r²SCAN+rVV10 gives the (101) surface of BiSbS3 (space group Pnma, No. 62) (S termination above S) an energy of occupied surface states above the valence band maximum of 0.24 eV and an isotropic surface stress f (tensile positive) of 0.1 N/m.